First-principles data

Q: What does MS1 give for L12 Pd3Fe (No. 221) (spins alternating (111) planes)?
A: The volume per atom is 14 Å³ per atom.

Task: estimate the r²SCAN-L result for rhombohedral AlIn3YN5 (No. 160).
Answer: theoretical lowest direct bandgap 0.518 eV

Q: What does LAK give for Y3ScO6 (R-3)?
A: The formation energy is -3.9 eV per atom.

Q: What does DSH give for AlS2 (P-1) (on the lattice of GaS2)?
A: The theoretical lowest direct bandgap is 3.323 eV.

Q: What does MS-PBEl give for tetragonal Ga3PtRu2 (No. 123)?
A: The formation energy is -0.5 eV per atom.

Task: estimate the N12 result for cubic GaRhLi2 (No. 216) (-2.4% biaxial strain in the (001) plane) (remark: doubtful).
Answer: E(ε) − E(0) 4.689 meV/atom

Task: estimate the mBEEF result for tetragonal AlRu2Lu3 (No. 123) (-2.4% biaxial strain in the (001) plane).
Answer: density of states N(E) averaged over approximately EF ± 0.2 eV 0.506 states/eV per atom

Q: What does Stillinger-Weber (force field) give for monoclinic Cd6S2Se3Te (No. 6)?
A: The volume per atom is 28 Å³ per atom.

Task: estimate the PBEsol+DMFT result for rhombohedral Rh3IrCaSr (No. 160) (+1% biaxial strain in the (11-20) plane).
Answer: largest local d moment surviving at long times in the paramagnet 0.130 μ_B, largest instantaneous d-shell magnetic moment 1.177 μ_B and quasi-particle mass in units of the bare band mass 1.169

Q: What does GGA-PBEsol give for rhombohedral GaTiO3 (No. 161)?
A: The theoretical Eg is 0.0 eV.

Task: estimate the rev-vdW-DF2 result for Tl2TeS4 (C2/m).
Answer: K0 20 GPa

Task: estimate the HSE result for trigonal Ni3Pd3Co4 (No. 156).
Answer: volume per atom 13 Å³ per atom

Q: What does GGA-PBEsol give for hexagonal PdLaAs (No. 187)?
A: The density of states N(E) averaged over approximately EF ± 0.2 eV is 0.317 states/eV per atom, the average vF is 3.446 10⁵ m/s, the Hill shear modulus is 43.24 GPa, the Young's modulus (Voigt–Reuss–Hill average) is 113.8 GPa, the C11 is 194.5 GPa and the C12 is 109.5 GPa.

Task: estimate the GGA-PBEsol result for cubic PbRhHfLi (No. 216).
Answer: K0 130 GPa

Q: What does r²SCAN give for cubic TiCoRuNb (No. 216) (remark: not the ground state)?
A: The Debye temperature from elastic constants is 415.1 K.

Task: estimate the r²SCAN+D3(BJ) result for Hf4ZrTiS2Se10 (P1) (+3% biaxial strain in the (001) plane).
Answer: lattice parameter a 7.363 Å, b 7.636 Å, unit cell dimension c 9.575 Å, ρ 6.213 g/cc, average nearest-neighbor distance 2.592 Å and min. Zr–1NN distance 2.660 Å